According to DFT-PBEsol, a film, in (100) orientation, of In₃Zr (thickness ≈ 11 Å) has a work function Φ of 4.23 eV.
According to r2SCAN+SOC, the Zn₂Ag₈Sc (110) surface (C2/m, monoclinic) (11.9 Å thick) has a work function Φ of 4.13 eV.
According to DFT-PBEsol, a film, in (101̄0) orientation, of Au₆Sr₂Ba (~7 Å thick ({11-20} of the parent hexagonal lattice), outermost Au replaced by Cu) has a work function Φ of 3.22 eV.
At the hybrid DFT (HSE06) level, the (10-11) surface of Ni2Se3 (R-3c) (7.5 Å film) shows a work function Φ of 5.48 eV.